rhombohedral In₆BAs₇ (R3m)
functional: DFT (PBEsol)
formation energy: -0.01 eV per atom